1. Si5C4Ge [Cm]: r2SCAN density of electronic states g(E) within roughly 0.4 eV on either side of the Fermi level 0.076 states/eV per atom